Calculated properties

## F adatom on clean Ir(111), coverage 0.98 per nm²
r2SCAN+rVV10 results
net Bader charge on the adsorbate: -0.59 e
work function change on adsorption: 0.34 eV
magnitude of the adsorbate's Hirshfeld spin moment: 0.00 μB

## amorphous gallium-zinc oxide (2:1 Ga:Zn), Ga atom (bonded to 5 O; 3.91 Å from the defect) at an O vacancy holding one H (charge +1; as H on metal; the missing O was bonded to 3 Ga; nearest metals Ga at 1.8 Å, Ga at 2.0 Å, Ga at 2.3 Å, Zn at 3.2 Å and Ga at 3.3 Å)
HSE06 on r2SCAN geometries results
remark: such values missed their lab check; a learned potential made the glass
quadrupole coupling C_Q of ⁷¹Ga: -18.8 MHz